Computed values

| Compound | Space group | Case | Theory | Net p spin on the atom (in its PAW sphere) [electrons] |
|---|---|---|---|---|
| alpha-aluminium oxide | - | Y-on-Al substitution complexed with a Zn-on-Al substitution (YAl–ZnAl), charge +1, spin 1, about C1 symmetry, nucleus: O with 3 Al at 1.89 to 1.96 Å, 2.79 Å from the atom with the most spin | DFT-HSE06 | 0.571 |
| monoclinic HfO2 | P21/c | Si on Hf's site next to Sn on Hf's site, charge +1, spin 1/2, about C1 symmetry, nucleus: O with 1 Si at 1.67 Å and 2 Hf at 2.21 to 2.76 Å, 2.14 Å from the atom with the most spin | DFT-HSE06 | 0.288 |